DFT results

amorphous In-Ga-Zn oxide (In:Ga:Zn = 1:3:2), Ga atom (bonded to 5 O; to 4 O without the defect; 3.35 Å from the defect) at an O vacancy holding two H (charge 0; as two H on metals; the missing O was bonded to 1 Ga and 3 Zn; nearest metals Zn at 1.7 Å, Zn at 2.0 Å, Ga at 2.3 Å, Zn at 2.9 Å and Ga at 3.2 Å); LAK on r2SCAN geometries (remark: such values missed their lab check; a learned potential made the glass); quadrupole coupling C_Q of ⁷¹Ga 21.5 MHz
HCl-adsorbed rutile GeO2(110) (surface density 1.9 HCl nm⁻², no preadsorbed species), cell area 1.07 nm²; HSE06//r2SCAN+rVV10 (remark: sensitive to the slab's thickness); shift of the vacuum level from the unmodified surface (against the potential deep in the slab) -0.21 eV